Simulation summary

HfMoGa6 in No. 123 by r2SCAN+D3(BJ) → density of electronic states g(E) within roughly 0.4 eV on either side of the Fermi level 0.365 states/eV per atom
Ti4GaN2 in No. 63, Cd dopant on a Ga site (Cd_Ga), site fraction 1/6 by GAM → density of electronic states g(E) within roughly 0.4 eV on either side of the Fermi level 0.485 states/eV per atom
B2 PdAl, Nb dopant on a Pd site (Nb_Pd), site fraction 1/16 by PBEsol → density of electronic states g(E) within roughly 0.4 eV on either side of the Fermi level 0.367 states/eV per atom
ZrTaCoSi2 in No. 119, Pt dopant on a Co site (Pt_Co), site fraction 1/5 by PBEsol → density of electronic states g(E) within roughly 0.4 eV on either side of the Fermi level 0.826 states/eV per atom, spin polarisation near the Fermi level -4.19 %, total spin magnetic moment of the cell 5.608 μ_B, maximum local spin moment 0.958 μ_B
SrCrNiP2 in No. 119 by OFR2 → density of electronic states g(E) within roughly 0.4 eV on either side of the Fermi level 0.636 states/eV per atom
Sn3Ge3Si in P1, neutral Ge-on-Sn antisite (site 1 of 6), 42-atom cell by HSE12s (remark: doubtful) → density of electronic states g(E) within roughly 0.4 eV on either side of the Fermi level 0.054 states/eV per atom
TiNbZn4 in F-43m, Cu substituting for Zn, 1 in 16 by optB88-vdW (remark: doubtful: a missing or small moment may come from starting with too little spin, or none) → density of electronic states g(E) within roughly 0.4 eV on either side of the Fermi level 1.021 states/eV per atom, total spin magnetic moment of the cell 0.004 μ_B, maximum local spin moment 0.004 μ_B
hP12-WB2 in P63/mmc, Pd substituting for W, 25% Pd by LDA → density of electronic states g(E) within roughly 0.4 eV on either side of the Fermi level 0.242 states/eV per atom
RhAl3 in No. 136, neutral Al-site vacancy (V_Al) (8-fold site), supercell size: 32 atoms by r2SCAN → density of electronic states g(E) within roughly 0.4 eV on either side of the Fermi level 0.268 states/eV per atom
YCoIn5 in No. 123, neutral Co-site vacancy (V_Co), supercell size: 28 atoms by HSE06 → density of electronic states g(E) within roughly 0.4 eV on either side of the Fermi level 0.341 states/eV per atom
Sc8PdCu2 in No. 12, neutral antisite Cu on the Sc sublattice (Cu_Sc) (site 1 of 4), supercell size: 33 atoms by r2SCAN+D3(BJ)-ATM → density of electronic states g(E) within roughly 0.4 eV on either side of the Fermi level 0.813 states/eV per atom
Pd6CuBi in No. 123, Pb dopant on a Bi site (Pb_Bi), site fraction 1/4 by rev-vdW-DF2 → density of electronic states g(E) within roughly 0.4 eV on either side of the Fermi level 0.942 states/eV per atom
Ti9ZnIn2 in P4/mmm, neutral Zn-on-In antisite, 24-atom cell by EV93 → density of electronic states g(E) within roughly 0.4 eV on either side of the Fermi level 1.277 states/eV per atom
InAg6Al in P4/mmm by MS-PBEl → density of electronic states g(E) within roughly 0.4 eV on either side of the Fermi level 0.278 states/eV per atom
CaTiSb2 in No. 166 by r2SCAN+SOC → density of electronic states g(E) within roughly 0.4 eV on either side of the Fermi level 0.418 states/eV per atom
FePt2Ni in No. 123 by SOGGA → density of electronic states g(E) within roughly 0.4 eV on either side of the Fermi level 0.967 states/eV per atom, spin polarisation near the Fermi level -52.64 %, maximum local spin moment 3.166 μ_B